ordered Hf₀.₅Zr₀.₅N (P-6m2, No. 187), (11-20) face, 7.9 Å thick by revPBE → density of states within about 0.2 eV of the Fermi level 0.529 states/eV per atom
Li2LuIn (Fm-3m) by optB88-vdW → density of states within about 0.4 eV of the Fermi level 0.246 states/eV per atom
Mg₃Hg₃Se₄S₂ (Cm, No. 8) by MACE-MPA-0 (machine-learned potential) → formation energy -0.74 eV per atom
YSc₂ (R-3m, No. 166), (11-20) face, 5.0 Å thick by PBEsol → density of states within about 0.2 eV of the Fermi level 2.157 states/eV per atom
ZrTaSi2 (R-3m), Mo substituting for Zr, 1 in 7 by r2SCAN → lattice constant a 3.700 Å, lattice constant c 18.01 Å, mean distance from the doped site to its 6 nearest neighbours 2.494 Å, change in volume per atom -2.204 %
SbAsO₄, free-standing 2D crystal by GLLB-SC (remark: doubtful) → hole mass (harmonic mean over directions) 0.921 m_e
CsAg4Se3 (P4/mmm), N substituting for Se (4-fold site), 1 in 12 by r2SCAN → substitution energy 4.27 eV
SnHfO₄ (P2/c, No. 13), (001) face, 7.9 Å thick by PBE+rVV10L → ionization potential 5.97 eV